First-principles data

* tetragonal ordered Cd₀.₅Hg₀.₅S (No. 115): TPSS theoretical band gap 0.5 eV